When wurtzite Al₀.₇₅Sc₀.₂₅N:O with 6.25% anion-site substitution and 2.08% of cation sites vacant for charge compensation ((0001) film, equibiaxial strain -1%, one SQS realization, cell contents Al₃₅Sc₁₂N₄₅O₃) is calculated with LDA (remark: not checked against measurements), the c-axis longitudinal speed of sound under open-circuit conditions is 9.31 km/s. We ran r²SCAN+rVV10 on Y-substituted wurtzite AlN (33.3% cation-site substitution) ((0001) film, equibiaxial strain +1%, one SQS realization, cell contents Al₃₂Y₁₆N₄₈) (remark: not checked against measurements) and found that its c-axis longitudinal speed of sound under open-circuit conditions is 7.98 km/s. We ran r2SCAN on Y-substituted wurtzite Al₀.₇₅Sc₀.₂₅N (2.08% cation-site substitution) (no applied stress, one SQS realization with cell contents Al₃₅Sc₁₂YN₄₈) and found that its c-axis longitudinal speed of sound under open-circuit conditions is 9.24 km/s. When wurtzite GaN co-doped with Zn (16.7% of cation sites) and Si (16.7% of cation sites) ((0001) film, equibiaxial strain +2%, one SQS realization, cell contents Ga₃₂Zn₈Si₈N₄₈) is calculated with r²SCAN+rVV10 (remark: not checked against measurements), the c-axis longitudinal speed of sound under open-circuit conditions is 8.09 km/s.